Calculated properties

formula & space group & system & functional & result \\
\hline
Ga7P2Sb5 & Cm & Sn substituting for Ga (Sn(Ga)) (site 1 of 7), 1-in-21 replacement & r2SCAN & substitutional energy 1.25 eV \\
GeS2 & P42/nmc & Sn substituting for Ge (Sn(Ge)), 1-in-8 replacement & HSE06+D3(BJ) & substitutional energy 0.03 eV \\
Al3Ga2Sb2P3 & Cm & - & PBEsol & direction-averaged hole mass mh (harmonic mean) 0.301 mₑ; mixing energy relative to Ga2Al3Sb5 and Ga2Al3P5 in the Cm structure 26.76 meV per atom \\
AlGaPdRu & Pmmm & - & r²SCAN+SOC & density of states within about 0.4 eV of the Fermi energy 0.288 states/eV per atom \\
NiFeZr5Hf & Fmm2 & - & PBEsol & net magnetization 0.04 Bohr magnetons per atom \\
Zn3Ag9La & P-1 & - & N12 & density of states within about 0.4 eV of the Fermi energy 0.434 states/eV per atom \\
InBi & P4/nmm & S substituting for Bi, 1 in 16 & TM & density of states within about 0.4 eV of the Fermi energy 0.342 states/eV per atom \\
PdAg2Co3Sb6 & R-3 & - & PET-OMat-S (machine-learned potential) & compression modulus 91 GPa \\